DFT results

bare TiC(100) versus amorphous SiO2 with 4.1 OH per nm², initial uptake of HfCl4 after the inhibitor butanethiol (100 Pa; a full layer wherever it stays), precursor at 10 Pa / transition-state theory on r2SCAN+rVV10 (no better than guessing on published processes) (remark: this method missed its lab check on sticking probabilities; first steps on ideal surfaces, not a film's selectivity; one patch of a glass that a learned potential made; the slab has a lower form; this approach missed its lab check on selectivity) / log10 of the uptake rate on TiC(100) over that on SiO2 (150 °C): 0.0 / log10 of the uptake rate on TiC(100) over that on SiO2 (250 °C): 0.0 / log10 of the uptake rate on TiC(100) over that on SiO2 (350 °C): 0.0
the reaction AlH(CH3)2Cl* → AlH(CH3)2* + Cl* on Al/Ir-terminated IrAl(110) / harmonic transition-state theory on r2SCAN+rVV10//rev-vdW-DF2 (remark: the same calculation in rev-vdW-DF2 missed its lab check on barriers; a bond is so stretched that an adsorbate may be little more than its pieces) / log10 of the forward rate constant in s⁻¹ (200 °C): 10.1 / log10 of the forward rate constant in s⁻¹ (300 °C): 10.6 / log10 of the forward rate constant in s⁻¹ (400 °C): 11.0 / log10 of the backward rate constant in s⁻¹ (300 °C, per site at unit coverages): 11.1
SiI3OC(CH3)(CHC(CH3)(O))* → SiI2OC(CH3)(CHC(CH3)(O))* + I* on the Si-terminated (011) surface of MnP-type RhSi (b < a < c) / RPBE//rev-vdW-DF2 (remark: not checked against measurements; a lower, chelated state may have been missed) / reaction energy (each species adsorbed separately): -1.16 eV
NH2/NH-terminated β-Si3N4(0001) with 6.0 NH2 nm⁻² and 6.0 NH nm⁻², surface N atom (bonded to 2 H and Si, and to Hf of the adsorbate; donating an H bond to N; level with the adsorbate-free surface's top heavy atom; one of 3 alike) beside the adsorbed product of the step N-H* + HfI4 → N-HfI3* + HI, coverage 0.67 per nm² / PBEsol ΔSCF on r2SCAN+rVV10 geometries (remark: its lab check passed, but had no case like this; the product may have lower forms) / core-level N 1s binding energy (from the vacuum level of the adsorbate-free surface, calibrated to one measured line): 402.17 eV / core-level N 1s binding-energy shift (relative to the substrate's own line): 1.62 eV
clean ruthenium (0001) surface, HfCl4 adsorbed on a full inhibitor layer of trichloro(propyl)silane (bound by Si(nPr)Cl3 → SiC3H7Cl* + 2 Cl*; 1.3 per nm²), less one molecule per cell,, 1.57 nm² cell / rev-vdW-DF2//r2SCAN+rVV10 (remark: not checked against measurements) / molecular adsorption energy (negative if bound): -2.50 eV
bare Mo(110) substrate, ordered monolayer of the alkyne C12H5F17 (R-C≡CH → RCC* + ½ H2, R = 1H,1H,2H,2H-perfluorodecyl), 2.86 molecules per nm², 1 per cell / BEEF-vdW on rev-vdW-DF2 geometries (remark: not checked against measurements) / reaction energy per molecule (from the uncoated surface and the gas, negative if favourable): -3.80 eV / work function of the uncoated surface: 4.79 eV
gaseous TiOF2⁺, doublet, cation of: difluorooxotitanium / ωB97X-D3(BJ) / harmonic wavenumber (mode 1 of 6 in ascending order): 118 cm-1 / harmonic wavenumber (mode 2 of 6 in ascending order): 193 cm-1 / harmonic wavenumber (mode 3 of 6 in ascending order): 198 cm-1 / harmonic wavenumber (mode 4 of 6 in ascending order): 796 cm-1 / harmonic wavenumber (mode 5 of 6 in ascending order): 872 cm-1 / harmonic wavenumber (mode 6 of 6 in ascending order): 909 cm-1
Li3Pd (Fm-3m), r2SCAN structure / r2SCAN + spin-orbit coupling + Boltzmann transport with a constant mean free path (remark: the same calculation in r2SCAN missed its lab check) / apparent carrier density from the size of the mean Hall coefficient at 295 K: 2.28 ×10²² cm⁻³ / Hall mobility at 295 K per nm of mean free path: 2.07 cm²/(V s)